Computed values

a collision-limit estimate on PBE0-D3(BJ) run on gas-phase reaction TiCp(OMe)3 → Ti(OMe)3 + Cp (remark: not checked against measurements) finished: log10 of the upper limit to the high-pressure-limit rate constant (s⁻¹) at 200 °C = -9.2, log10 of the upper limit to the high-pressure-limit rate constant (s⁻¹) at 300 °C = -3.7, log10 of the upper limit to the high-pressure-limit rate constant (s⁻¹) at 400 °C = 0.1
a collision-limit estimate on ωB97M-V//PBE0-D3(BJ) run on gas-phase reaction V(NtBu)(NEtMe)3 → V(NtBu)(NEtMe)2 + NEtMe (remark: not checked against measurements) finished: log10 of the upper limit to the high-pressure-limit rate constant (s⁻¹) at 200 °C = -8.6, log10 of the upper limit to the high-pressure-limit rate constant (s⁻¹) at 300 °C = -3.4, log10 of the upper limit to the high-pressure-limit rate constant (s⁻¹) at 400 °C = 0.2
a collision-limit estimate on ωB97M(2)//PBE0-D3(BJ) run on gas-phase reaction MoCl5(PH3) → MoCl5 + PH3 (remark: not checked against measurements) finished: log10 of the upper limit to the high-pressure-limit rate constant (s⁻¹) at 200 °C = 9.4, log10 of the upper limit to the high-pressure-limit rate constant (s⁻¹) at 300 °C = 10.7, log10 of the upper limit to the high-pressure-limit rate constant (s⁻¹) at 400 °C = 11.6
a collision-limit estimate on PBE0-D3(BJ) run on gas-phase reaction PdCl2 → PdCl + Cl (remark: not checked against measurements; spin-orbit coupling is treated only roughly) finished: log10 of the upper limit to the high-pressure-limit rate constant (s⁻¹) at 200 °C = -8.5, log10 of the upper limit to the high-pressure-limit rate constant (s⁻¹) at 300 °C = -4.1, log10 of the upper limit to the high-pressure-limit rate constant (s⁻¹) at 400 °C = -1.1
a collision-limit estimate on PBE0-D3(BJ) run on gas-phase reaction InPh3 → InPh2 + Ph (remark: not checked against measurements) finished: log10 of the upper limit to the high-pressure-limit rate constant (s⁻¹) at 200 °C = -12.9, log10 of the upper limit to the high-pressure-limit rate constant (s⁻¹) at 300 °C = -7.0, log10 of the upper limit to the high-pressure-limit rate constant (s⁻¹) at 400 °C = -2.9
a collision-limit estimate on r2SCAN-D4//PBE0-D3(BJ) run on gas-phase reaction BCl2(NHiPr) → BCl2 + NHiPr (remark: not checked against measurements) finished: log10 of the upper limit to the high-pressure-limit rate constant (s⁻¹) at 200 °C = -36.6, log10 of the upper limit to the high-pressure-limit rate constant (s⁻¹) at 300 °C = -26.7, log10 of the upper limit to the high-pressure-limit rate constant (s⁻¹) at 400 °C = -19.7
a collision-limit estimate on CCSD(T)//PBE0-D3(BJ) run on gas-phase reaction BiMeCl2 → BiCl2 + Me (remark: not checked against measurements) finished: log10 of the upper limit to the high-pressure-limit rate constant (s⁻¹) at 200 °C = -5.5, log10 of the upper limit to the high-pressure-limit rate constant (s⁻¹) at 300 °C = -1.4, log10 of the upper limit to the high-pressure-limit rate constant (s⁻¹) at 400 °C = 1.4
a collision-limit estimate on CCSD(T)//PBE0-D3(BJ) run on gas-phase reaction MoCl2 → MoCl + Cl (remark: not checked against measurements) finished: log10 of the upper limit to the high-pressure-limit rate constant (s⁻¹) at 200 °C = -26.1, log10 of the upper limit to the high-pressure-limit rate constant (s⁻¹) at 300 °C = -18.8, log10 of the upper limit to the high-pressure-limit rate constant (s⁻¹) at 400 °C = -13.6